DFT results

Within HSE, MoW4Ta3(110) (P4/mmm) (11.3-Å-thick slab) is found to have an E_vac − EF of 4.86 eV.
Within HSE, the (11-20) surface of Zr2BTe (P63/mmc) (3.6 Å film) is found to have an E_vac − EF of 4.30 eV.